Calculated properties

harmonic transition-state theory on rev-vdW-DF2 predicts that the reaction CCHCHCHC* → CCHCHCC* + H* on Ir(211) (remark: this method missed its lab check on barriers) has a log10 of the rate constant of the forward reaction in s⁻¹ at 200 °C of 5.9, a log10 of the rate constant of the forward reaction in s⁻¹ at 300 °C of 7.2, a log10 of the rate constant of the forward reaction in s⁻¹ at 400 °C of 8.1 and a base-10 logarithm of the per-site reverse rate constant in s⁻¹ at 300 °C and unit coverages of 6.1.
harmonic transition-state theory on optB88-vdW//rev-vdW-DF2 gives the reaction cyclo[C(CH3)(SiH2)CHCHCHCH]* → (MeCp)* + SiH2* on Si-terminated PtSi(011) (axes b < a < c) (remark: the same calculation in rev-vdW-DF2 missed its lab check on barriers) a log10 of the rate constant of the forward reaction in s⁻¹ at 200 °C of 2.9, a log10 of the rate constant of the forward reaction in s⁻¹ at 300 °C of 4.9, a log10 of the rate constant of the forward reaction in s⁻¹ at 400 °C of 6.3 and a base-10 logarithm of the per-site reverse rate constant in s⁻¹ at 300 °C and unit coverages of 7.1.
harmonic transition-state theory on rev-vdW-DF2 gives the surface reaction MoOI2_ads → MoI2_ads + O_ads on single-crystal Mo(111) (remark: this method missed its lab check on barriers; a bond is so stretched that an adsorbate may be little more than its pieces) a log10 of the rate constant of the forward reaction in s⁻¹ at 200 °C of 5.7, a log10 of the rate constant of the forward reaction in s⁻¹ at 300 °C of 7.0 and a log10 of the rate constant of the forward reaction in s⁻¹ at 400 °C of 7.9.
harmonic transition-state theory on r2SCAN+rVV10//rev-vdW-DF2 predicts that the decomposition step of surface-bound cyclic C(CCH2)CHCHCHCH to cyclic C(CCH)CHCHCHCH plus adsorbed H on Al/Ir-terminated IrAl(110) (remark: the same calculation in rev-vdW-DF2 missed its lab check on barriers) has a log10 of the rate constant of the forward reaction in s⁻¹ at 200 °C of 6.9, a log10 of the rate constant of the forward reaction in s⁻¹ at 300 °C of 7.9, a log10 of the rate constant of the forward reaction in s⁻¹ at 400 °C of 8.7, a base-10 logarithm of the per-site reverse rate constant in s⁻¹ at 300 °C and unit coverages of 5.0 and a log10 of the probability of reaction per surface impingement from the gas at 300 °C of 0.0.
harmonic transition-state theory on RPBE//rev-vdW-DF2 predicts that the reaction N2O* → N2* + O* on Ru(0001) precovered with 7.9 CO per nm² (1.02 nm² cell) (remark: the reactant is unbound in this method, so this means little) has a log10 of the rate constant of the forward reaction in s⁻¹ at 200 °C of 7.5, a log10 of the rate constant of the forward reaction in s⁻¹ at 300 °C of 8.5 and a log10 of the rate constant of the forward reaction in s⁻¹ at 400 °C of 9.2.
harmonic transition-state theory on r2SCAN+rVV10//rev-vdW-DF2 gives SiH* dissociation to H* + Si* over Si-terminated NiSi2(111) (remark: the same calculation in rev-vdW-DF2 missed its lab check on barriers; no saddle, and the path may rise further) a log10 of the rate constant of the forward reaction in s⁻¹ at 200 °C of 11.3, a log10 of the rate constant of the forward reaction in s⁻¹ at 300 °C of 11.6, a log10 of the rate constant of the forward reaction in s⁻¹ at 400 °C of 11.8 and a base-10 logarithm of the per-site reverse rate constant in s⁻¹ at 300 °C and unit coverages of 9.2.
harmonic transition-state theory on RPBE//rev-vdW-DF2 gives the reaction Al(N(CH3)2)* → Al* + N(CH3)2* on Al-terminated γ-TiAl(110) a log10 of the rate constant of the forward reaction in s⁻¹ at 200 °C of 4.0, a log10 of the rate constant of the forward reaction in s⁻¹ at 300 °C of 5.7, a log10 of the rate constant of the forward reaction in s⁻¹ at 400 °C of 7.0 and a base-10 logarithm of the per-site reverse rate constant in s⁻¹ at 300 °C and unit coverages of 10.0.
harmonic transition-state theory on rev-vdW-DF2 predicts that the CH2CHCHCH2* + O* → CH2CHCCH2* + OH* step on the (111) surface of Rh (remark: this method missed its lab check on barriers) has a log10 of the forward rate constant in site⁻¹ s⁻¹ at 200 °C and unit coverages of 0.0, a log10 of the forward rate constant in site⁻¹ s⁻¹ at 300 °C and unit coverages of 2.3, a log10 of the forward rate constant in site⁻¹ s⁻¹ at 400 °C and unit coverages of 3.9 and a base-10 logarithm of the per-site reverse rate constant in s⁻¹ at 300 °C and unit coverages of 3.8.
harmonic transition-state theory on optB88-vdW//rev-vdW-DF2 gives the surface reaction CH3N(C)CH2CCH2_ads → CH3N(C)CH2CCH_ads + H_ads on single-crystal Ni(111) (remark: the same calculation in rev-vdW-DF2 missed its lab check on barriers) a log10 of the rate constant of the forward reaction in s⁻¹ at 200 °C of 10.6, a log10 of the rate constant of the forward reaction in s⁻¹ at 300 °C of 11.0, a log10 of the rate constant of the forward reaction in s⁻¹ at 400 °C of 11.3 and a base-10 logarithm of the per-site reverse rate constant in s⁻¹ at 300 °C and unit coverages of 4.4.
harmonic transition-state theory on optB88-vdW//rev-vdW-DF2 gives AlBr2Cl_ads → AlBr2_ads + Cl_ads on aluminum-terminated Al3Ta(110) (remark: the same calculation in rev-vdW-DF2 missed its lab check on barriers; no saddle was found on the path) a log10 of the rate constant of the forward reaction in s⁻¹ at 200 °C of 9.0, a log10 of the rate constant of the forward reaction in s⁻¹ at 300 °C of 9.9, a log10 of the rate constant of the forward reaction in s⁻¹ at 400 °C of 10.5 and a log10 of the probability of reaction per surface impingement from the gas at 300 °C of 0.0.
harmonic transition-state theory on optB88-vdW//rev-vdW-DF2 predicts that the reaction Zn(C2H5)(dmap)* → Zn(dmap)* + C2H5* on Cu(111) (dmap: 1-dimethylamino-2-propoxide) (remark: the same calculation in rev-vdW-DF2 missed its lab check on barriers) has a log10 of the rate constant of the forward reaction in s⁻¹ at 200 °C of 7.4, a log10 of the rate constant of the forward reaction in s⁻¹ at 300 °C of 8.2, a log10 of the rate constant of the forward reaction in s⁻¹ at 400 °C of 8.7, a base-10 logarithm of the per-site reverse rate constant in s⁻¹ at 300 °C and unit coverages of 9.2 and a log10 of the probability of reaction per surface impingement from the gas at 300 °C of 0.0.
harmonic transition-state theory on optB88-vdW//rev-vdW-DF2 gives CHCCH(ads) → CHC(ads) + CH(ads) on hexagonal MoSi2(10-11) (Si termination) (remark: the same calculation in rev-vdW-DF2 missed its lab check on barriers) a log10 of the rate constant of the forward reaction in s⁻¹ at 200 °C of -5.8, a log10 of the rate constant of the forward reaction in s⁻¹ at 300 °C of -2.4, a log10 of the rate constant of the forward reaction in s⁻¹ at 400 °C of -0.1 and a base-10 logarithm of the per-site reverse rate constant in s⁻¹ at 300 °C and unit coverages of -0.6.
harmonic transition-state theory on r2SCAN+rVV10//rev-vdW-DF2 predicts that the elementary step CH3CH* → CH3* + CH* on NiSi(111) with mixed Ni/Si termination (remark: the same calculation in rev-vdW-DF2 missed its lab check on barriers) has a log10 of the rate constant of the forward reaction in s⁻¹ at 200 °C of -7.9, a log10 of the rate constant of the forward reaction in s⁻¹ at 300 °C of -4.2, a log10 of the rate constant of the forward reaction in s⁻¹ at 400 °C of -1.7 and a base-10 logarithm of the per-site reverse rate constant in s⁻¹ at 300 °C and unit coverages of -10.3.
harmonic transition-state theory on RPBE//rev-vdW-DF2 predicts that the reaction Ti(N(CH3)2)2Cp(NH)* → Ti(N(CH3)2)2CpN* + H* on N/Ti-terminated TiN(100) has a log10 of the rate constant of the forward reaction in s⁻¹ at 200 °C of 2.4, a log10 of the rate constant of the forward reaction in s⁻¹ at 300 °C of 4.4, a log10 of the rate constant of the forward reaction in s⁻¹ at 400 °C of 5.7 and a base-10 logarithm of the per-site reverse rate constant in s⁻¹ at 300 °C and unit coverages of 10.2.